Calculated properties

SiO2(101) (α-cristobalite, single SiOH: 4.9 nm⁻²), O atom (in C6H19HfInN3O2; bonded to Hf and In; accepting an H bond from O) of the adsorbed product of the step In-O-H* + Hf(NMe2)4 → In-O-Hf(NMe2)3* + HNMe2 (earlier: InMe3 binds at O-H and loses Me as CH4, then H2O replaces the grafted group's Me with OH, releasing CH4 (twice)), surface concentration Γ = 0.61 nm⁻²
functional: r2SCAN+rVV10
remark: the product may have lower forms
bond length O-Hf: 1.93 Å
bond length O-In: 2.13 Å
hydrogen-bond length from H to its acceptor (accepted from O): 1.69 Å
height above the adsorbate-free surface's top heavy atom: 1.3 Å

a-InGaZnO4 (cooling rate 270 K/ps), O atom (bonded to 1 In and 2 Ga; 3.99 Å from the defect) at interstitial H (charge -1; as a hydroxyl; nearest metals Ga at 2.5 Å, Zn at 2.6 Å, Ga at 2.6 Å, In at 2.8 Å and Ga at 3.0 Å)
functional: HSE06 on r2SCAN geometries
remark: such values missed their lab check; a learned potential made the glass; metals trap two of the electrons, and in HSE06 such forms are almost never as stable as charge +1; includes a lasting rearrangement of the glass
quadrupole coupling C_Q of ¹⁷O: 3.45 MHz